Q: What does r2SCAN give for Ca2Ti5O12 (space group C2/m)?
A: The net spin moment is 0.00 μ_B/atom.

Task: estimate the r2SCAN result for EuPd2P2 (space group I4/mmm).
Answer: net spin moment 0.00 μ_B/atom

Q: What does HSE06+D3 give for Mg3Bi2 (space group P-3m1)?
A: The net spin moment is 0.00 μ_B/atom.

Task: estimate the r²SCAN+rVV10 result for KCrCl3 (space group P21/c).
Answer: net spin moment 0.00 μ_B/atom